DFT results

* amorphous InGaZnO4 (cooled at 270 K/ps), Zn atom (bonded to 4 O and 1 H; to 4 O without the defect; 2.21 Å from the defect) at an O vacancy holding one H (charge -1; as H on metal; the missing O was bonded to 1 In, 1 Ga and 2 Zn; nearest metals Ga at 1.7 Å, Zn at 1.9 Å, In at 2.1 Å, Zn at 2.2 Å and Zn at 3.4 Å): LAK on r²SCAN geometries (remark: such values missed their lab check; a learned potential made the glass; metals trap two of the electrons, and in HSE06 such forms are almost never as stable as charge +1) nuclear quadrupole coupling constant C_Q of ⁶⁷Zn 20.3 MHz
* amorphous Ga-Zn-O with Ga:Zn = 1:1, Zn atom (neighbours O at 1.97, 1.98 and 2.06 Å; H at 1.62 Å; nearest metal Ga at 3.02 Å; 1.62 Å from the defect) at interstitial H (charge -1; as H on metal; nearest metals Zn at 1.6 Å, Zn at 1.7 Å, Ga at 3.2 Å, Ga at 3.2 Å and Ga at 3.5 Å): LAK on r²SCAN geometries (remark: such values missed their lab check; a learned potential made the glass; usually not the lowest form at this charge; includes a lasting rearrangement of the glass) nuclear quadrupole coupling constant C_Q of ⁶⁷Zn -23.0 MHz, EFG asymmetry parameter η 0.66
* amorphous In-Zn-O with In:Zn = 1:2, Zn atom (bonded to 4 O; 2.63 Å from the defect) at interstitial H (charge -1; as H on metal; nearest metals Zn at 1.7 Å, Zn at 1.7 Å, Zn at 2.6 Å, Zn at 2.7 Å and Zn at 2.9 Å): HSE06 on r²SCAN geometries (remark: such values missed their lab check; a learned potential made the glass; usually not the lowest form at this charge; includes a lasting rearrangement of the glass) nuclear quadrupole coupling constant C_Q of ⁶⁷Zn 21.9 MHz
* a-InGaZnO (In:Ga:Zn = 5:1:6), Zn atom (bonded to 5 O at 1.99 to 2.27 Å) (the higher in coupling of 2 such), pristine, quenched model 6: r²SCAN with semicore states (remark: such values missed their lab check; a learned potential made the glass) nuclear quadrupole coupling constant C_Q of ⁶⁷Zn 14.6 MHz
* amorphous In-Zn-O with In:Zn = 1:5, Zn atom (bonded to 4 O and 1 H; to 4 O without the defect; 2.12 Å from the defect) at an O vacancy with one H 2.7 Å away (charge -1; as H on metal; the missing O was bonded to 4 Zn; the metals nearest to the vacant site are Zn at 1.6 Å, Zn at 1.7 Å, Zn at 1.7 Å, Zn at 2.8 Å and Zn at 3.1 Å): HSE06 on r²SCAN geometries (remark: such values missed their lab check; a learned potential made the glass; metals trap two of the electrons, and in HSE06 such forms are almost never as stable as charge +1) nuclear quadrupole coupling constant C_Q of ⁶⁷Zn 29.6 MHz
* amorphous In-Zn-O with In:Zn = 2:1, Zn atom (bonded to 4 O; 2.73 Å from the defect) at an O vacancy (charge +2; the missing O was bonded to 2 In and 1 Zn; nearest metals Zn at 1.5 Å, In at 2.1 Å, Zn at 2.7 Å, In at 2.9 Å and Zn at 3.1 Å): r2SCAN (remark: such values missed their lab check; a learned potential made the glass) nuclear quadrupole coupling constant C_Q of ⁶⁷Zn -14.1 MHz, EFG asymmetry parameter η 0.42
* amorphous Ga-Zn-O with Ga:Zn = 1:2, Zn atom (neighbours O at 1.92, 1.92 and 2.05 Å; H at 1.63 Å; nearest metal Zn at 2.60 Å; 1.63 Å from the defect) at an O vacancy with one H 3.9 Å away (charge -1; as H on metal; the missing O was bonded to 4 Zn; the metals nearest to the vacant site are Zn at 1.6 Å, Zn at 1.8 Å, Zn at 1.9 Å, Zn at 2.1 Å and Zn at 2.9 Å): HSE06 on r²SCAN geometries (remark: such values missed their lab check; a learned potential made the glass; it may ionize in a larger cell; metals trap two of the electrons, and in HSE06 such forms are almost never as stable as charge +1) nuclear quadrupole coupling constant C_Q of ⁶⁷Zn 32.6 MHz, EFG asymmetry parameter η 0.40
* amorphous In-Zn-O with In:Zn = 1:3, Zn atom (bonded to 4 O; 3.37 Å from the defect) at an O vacancy holding one H (charge -1; as H on metal; the missing O was bonded to 2 In and 2 Zn; nearest metals Zn at 2.1 Å, In at 2.2 Å, In at 2.3 Å, Zn at 2.8 Å and Zn at 3.0 Å): HSE06 on r²SCAN geometries (remark: such values missed their lab check; a learned potential made the glass; it may ionize in a larger cell; metals trap two of the electrons, and in HSE06 such forms are almost never as stable as charge +1) nuclear quadrupole coupling constant C_Q of ⁶⁷Zn 22.0 MHz
* amorphous Ga-Zn-O with Ga:Zn = 2:1, Zn atom (bonded to 3 O; 3.79 Å from the defect) at interstitial H (charge -1; as H on metal; nearest metals Ga at 1.6 Å, Zn at 2.1 Å, Zn at 2.8 Å, Ga at 2.9 Å and Zn at 3.5 Å): r2SCAN (remark: such values missed their lab check; a learned potential made the glass; usually not the lowest form at this charge; includes a lasting rearrangement of the glass) nuclear quadrupole coupling constant C_Q of ⁶⁷Zn 59.2 MHz, EFG asymmetry parameter η 0.35
* amorphous In-Zn-O with In:Zn = 1:1, Zn atom (bonded to 3 O; to 4 O without the defect; 1.65 Å from the defect) at an O vacancy (charge 0; the missing O was bonded to 1 In and 2 Zn; nearest metals Zn at 1.7 Å, In at 1.8 Å, Zn at 2.3 Å, Zn at 3.4 Å and Zn at 3.5 Å): HSE06 on r²SCAN geometries (remark: such values missed their lab check; a learned potential made the glass; the structure isn't a minimum in HSE06) nuclear quadrupole coupling constant C_Q of ⁶⁷Zn 21.5 MHz
* amorphous Ga-Zn oxide (Ga:Zn = 1:5), Zn atom (bonded to 4 O; 3.23 Å from the defect) at an O vacancy (charge 0; the missing O was bonded to 1 Ga and 2 Zn; nearest metals Ga at 1.5 Å, Zn at 1.5 Å, Zn at 2.2 Å, Zn at 3.2 Å and Zn at 3.6 Å): r2SCAN (remark: such values missed their lab check; a learned potential made the glass) nuclear quadrupole coupling constant C_Q of ⁶⁷Zn -24.0 MHz, EFG asymmetry parameter η 0.81
* a-InGaZnO (In:Ga:Zn = 2:3:1), Zn atom (bonded to 3 O; to 4 O without the defect; 2.53 Å from the defect) at an O vacancy with one H 3.4 Å away (charge -1; as H on metal; the missing O was bonded to 2 In, 1 Ga and 1 Zn; the metals nearest to the vacant site are In at 1.5 Å, In at 1.8 Å, In at 2.6 Å, In at 2.8 Å and Ga at 3.4 Å): HSE06 on r²SCAN geometries (remark: such values missed their lab check; a learned potential made the glass; metals trap two of the electrons, and in HSE06 such forms are almost never as stable as charge +1) nuclear quadrupole coupling constant C_Q of ⁶⁷Zn 50.8 MHz